DFT results

Compound; Symmetry; Method; Remark; Result
rhombohedral RbCe₂(PO₄)₃; #167; r2SCAN; -; "Bader volume averaged over Rb sites 28.4 Å3; Bader volume averaged over Ce sites 16.1 Å3; Bader volume averaged over P sites 2.9 Å3; Bader volume averaged over O sites 18.3 Å3"
Ag2F3; C2/c; r2SCAN; -; "Pugh's ratio B/G 4.39; longitudinal speed of sound 3.35 km/s; shear wave velocity 1.40 km/s; average acoustic velocity 1.58 km/s; Debye temperature (ΘD) 193 K; minimal lattice thermal conductivity (k_min) 0.57 W/m-K"
La3Co4Sn4; C2/m; r2SCAN; -; net spin moment 0.00 μB/atom
monoclinic Pb₆BiSb₂I₃; #12; r2SCAN+rVV10; -; formation enthalpy -0.31 eV per atom
cubic Mg-Hf-Pd-Zn compound MgHfPdZn; #216; r2SCAN; -; "reflectivity at 450 nm 40 %; reflectivity at 550 nm 40 %; reflectivity at 633 nm 49 %; reflectivity at 650 nm 53 %"
triclinic RbPuGe₂Cl₈; #2; r2SCAN+rVV10; -; electron m* at 14° relative to [1−10] 12 m_0
monoclinic Sr-Ag-Au compound Sr₆Ag₂Au; #14; r2SCAN; -; "Sr 4d partial density of states at the Fermi level per eV per Sr atom 0.72; Ag 4d partial density of states at the Fermi level per eV per Ag atom 0.021; Au 5d partial density of states at the Fermi level per eV per Au atom 0.028"
monoclinic Ta₂IrTe₆ (tantalum iridium telluride); #12; r2SCAN+rVV10; -; "Ir 5d PDOS per atom integrated over occupied states 8.1; occupied Ir 5d band centre relative to EF -2.74 eV; Ta 5d PDOS per atom integrated over occupied states 4.1; occupied Ta 5d band centre relative to EF -2.29 eV; Te 5s PDOS per atom integrated over occupied states 1.8; occupied Te 5s band centre relative to EF -11.39 eV"
U2NpPuS4; P-1; HSE06; -; computed VBM–CBM gap 0.00 eV
trigonal LiAgMnCl₆ (lithium silver manganese chloride); #163; HSE06; -; maximum absolute site-projected moment within Mn spheres 3.37 Bohr magnetons
monoclinic Li₃TbY₂Se₆ (lithium terbium yttrium selenide); #12; HSE06; 4f levels left out; computed smallest direct gap 2.96 eV
orthorhombic La-Ni-In compound LaNi₆In₆; #71; r2SCAN; -; g(EF) 0.59 per eV per atom
tetragonal C₉H₈N₂S; #78; HSE06; -; computed VBM–CBM gap 3.56 eV
monoclinic NaLi₃Ti₂O₆ (sodium lithium titanium oxide); #12; r2SCAN; -; volume 9.4 Å³ per atom
tetragonal Cu-Co-Ga compound Cu₂CoGa; #123; r2SCAN; -; "modulus of rigidity (G) 61.3 GPa; modulus of elasticity in tension 163 GPa; transverse contraction ratio 0.33; D_calc 8.83 g/cc; inverse volume compressibility 158 GPa; universal anisotropic index 1.8"
C13H16AgClN2; P-1; r2SCAN+rVV10; -; computed smallest direct gap 3.69 eV